Calculated properties

NiIrLa6 in No. 2 was studied in DFT (r2SCAN), where its V/N equals 34.8 Å^3/atom.
Cd4HgS2Te2Se in Cm was studied in DFT (r2SCAN), where its V/N equals 29.9 Å^3/atom.
Co11PbSi4 in Pm-3m was studied in DFT (r2SCAN) (remark: doubtful), where its V/N equals 11.5 Å^3/atom.
Pt3S3Te2Se in No. 8 was studied in HSE06+D3(BJ), where its V/N equals 19.9 Å^3/atom.